Computed values

According to HSE06, the (0001) surface plane of 4H-germanium [P6_3/mmc] (H-terminated 20.0 Å slab) has a calculated energy gap of 0.64 eV. According to MACE-MPA-0 (machine-learned potential), SnSi7C8 [Pm] has a compression modulus of 201 GPa. At the r2SCAN+rVV10 level, the (110) surface of zinc-blende AlP [F-43m] (15.6 Å film) (remark: doubtful: it includes the strain energy of another functional's geometry) shows a surface energy per unit area of 1.17 J m⁻². At the HSE06@PBE level, the (010) surface plane of AlGaN2 [Cm] (7.9 Å thick) shows an EA of 3.12 eV. At the PBEsol level, the (001) surface of Ti2SiGe3 [P2/c] (8.7 Å film) shows a surface energy per unit area of 1.81 J m⁻². At the PBE+D3 level, a neutral Se-site vacancy (site 1 of 2) in rhombohedral indium monoselenide (Se-rich environment, 28 atoms per supercell) (remark: doubtful: it includes the strain energy of another functional's geometry) shows an E_f of 2.17 eV. At the PBEsol level, a neutral O-site vacancy (site 4 of 4) in Ti8Li3O16 [P-4m2] (27-atom supercell) shows an average nearest-neighbor outward relaxation at the defect site of 0.066 Å and a largest host-atom relaxation distance of 0.087 Å. According to HSE06, a two-dimensional (2D) nanosheet of BiSbSeS2 has a VBM depth below vacuum of 6.18 eV. According to PET-MAD-S 1.6 (machine-learned potential), a neutral Se-site vacancy (site 5 of 6) in W3NbS2Se6 [P3m1] (36-atom supercell, elemental reference states) (remark: doubtful: it includes the strain energy of another functional's geometry) has an E_f of 3.28 eV. According to HSE06, a thin (11-20)-oriented layer of Ga2NAs (approximately 7 Å thick, indexed in the ordered unit cell, with P on the outermost As sites) has a calculated minimum direct band gap of 1.349 eV. According to r²SCAN, a neutral Cd-on-Zn antisite in ZnCd3S3Se [R3m] (32-atom supercell) has an average nearest-neighbor outward relaxation at the defect site of 0.175 Å and a largest host-atom relaxation distance of 0.179 Å. According to MACE-MPA-0 (machine-learned potential), Zn2SeS [P2] has a maximum phonon frequency at Γ (simulation cell) of 285.4 cm⁻¹. At the PBE+D3(BJ) level, As on a lattice site in trigonal tellurium [P3_221] (+1% (0001) epitaxial strain, dopant fraction 1/27) (remark: doubtful: the k-mesh, or the interpolation on it, may be too coarse) shows a cell length c of 5.938 Å, an average bond length at the dopant site (2 nearest neighbors) of 2.748 Å and a change in cell volume per atom of -1.208 %. According to PBE, the (110) surface plane of zinc-blende gallium antimonide [F-43m] (11.0 Å thick) has a surface energy per unit area of 0.45 J m⁻². In experiments on bulk SrHfO3 (cubic perovskite, Pm-3m), the band gap is 6.1 eV. According to SCAN, the (100) surface plane of tetragonal strontium hafnate (5.8 Å thick) has a calculated energy gap of 4.05 eV. At the HSE06@PBE level, a two-dimensional (2D) nanosheet of Pt2HfSe6 [C2/m] (number of layers: 1) shows a calculated energy gap of 1.23 eV. According to r2SCAN+rVV10, a two-dimensional (2D) nanosheet of gallium(II) sulfide (GaS) has an EA of 3.76 eV. At the PBE+D3(BJ) level, a two-dimensional (2D) nanosheet of TaZr3Te8 [P2/m] (number of layers: 1) shows an average nearest-neighbor distance ⟨d_NN⟩ of 2.850 Å, a thickness excluding van der Waals radii of 3.714 Å, an a-axis length of 3.825 Å and a b-axis length of 13.24 Å. At the PBEsol level, a Ga dopant on a Ge site (site 2 of 2) in SnGe2WO8 [Cmm2] (1 out of 4) shows a DOS near E_F (about ±0.4 eV) of 0.211 states/eV per atom. Measurements on Fe (δ, Im-3m) find a mean surface energy of 2.08 J/m² (polycrystal). At the PBE level, the (001) surface of Fe [Fm-3m] (13.6 Å film) (remark: doubtful: it includes the strain energy of another functional's geometry) shows a surface energy per unit area of 3.56 J m⁻². According to PBEsol, GaAlO3 [R3m] has an E_form of -2.51 eV per atom. According to PBE, a two-dimensional (2D) nanosheet of Cr2AsPS8 has an EA of 5.40 eV. According to PBE+D3(BJ), As substituting for N (site 4 of 4) in In3Al2GaN6 [Cm] (1 in 24) (remark: doubtful: it includes the strain energy of another functional's geometry) has a substitution energy of 3.36 eV. Experimentally, ZnTe (zincblende, F-43m) has an electron affinity of 3.53 eV. According to BLYP+U, the (110) surface plane of zinc telluride (ZnTe) [F-43m] (17.3 Å thick) has an EA of 3.23 eV.